alpha-quartz SiO2 (space group P3_221), O-site vacancy complexed with an O-site vacancy, charge state +2
functional: r2SCAN
remark: the vacancy's electrons may be shared out unevenly
O Bader charge (one atom, 2.4 Å from the defect center): -1.60 e
Si Bader charge (one atom, 2.5 Å from the defect center): 3.21 e
O Bader charge (one atom, 2.6 Å from the defect center): -1.61 e
O Bader charge (one atom, 2.7 Å from the defect center): -1.60 e
O Bader charge (one atom, 2.8 Å from the defect center): -1.58 e
Si Bader charge (one atom, 2.9 Å from the defect center): 1.81 e

amorphous HfO2 bearing 6.7 OH groups per square nanometer, surface O atom (bonded to 2 Hf, and to Al of the adsorbate; 1.6 Å below the adsorbate-free surface's top heavy atom) beside intact adsorbed AlCl3, adsorption density 0.84 nm⁻²
functional: r2SCAN on r2SCAN+rVV10 geometries
remark: one small patch, and a learned potential made the glass; a bond of the surface opens
Bader effective charge of oxygen in the ground state: -1.48 e
final-state partial charge on O from Bader analysis, including the charge of the core hole: -0.86 e

α-Al2O3 (0001) (hydroxylated, bridging OH: 15.3 nm⁻²), O atom (in a molecule with no bond to the surface; bonded to C; accepting 3 H bonds from O) of intact adsorbed hexafluoroacetylacetone (enol), adsorption density 0.73 nm⁻²
functional: r2SCAN on r2SCAN+rVV10 geometries
remark: at best metastable, as a reacted form is lower
Bader effective charge of oxygen in the ground state: -1.16 e

InGaZnO4 (space group P2/m), N on the O site complexed with an O-site vacancy, Ga and Zn ordered in rows, charge +1, on the O site with 2 Ga at 1.88 to 2.15 Å and 2 Zn at 1.97 Å, atom: O with 2 Ga at 1.91 to 1.98 Å and 2 Zn at 2.06 to 2.12 Å, 2.5 Å from the defect
functional: r2SCAN
ground-state partial charge on oxygen from Bader analysis: -1.30 e
Bader charge difference Δq of O (defective minus pristine crystal): 0.00 e

monoclinic ZrO2 (space group P2_1/c), N on the O site, charge -1, on the O site with 4 Zr at 2.15 to 2.27 Å, atom: O with 3 Zr at 2.05 to 2.14 Å, 4.3 Å from the defect
functional: r2SCAN
ground-state partial charge on oxygen from Bader analysis: -1.31 e
Bader charge difference Δq of O (defective minus pristine crystal): -0.01 e

bixbyite In2O3, Hg on the In site, charge +1, on the In site with 6 O at 2.13 to 2.23 Å, atom: O with 1 Hg at 2.04 Å and 3 In at 2.24 to 2.27 Å, 2.0 Å from the defect
functional: r2SCAN
ground-state partial charge on oxygen from Bader analysis: -1.05 e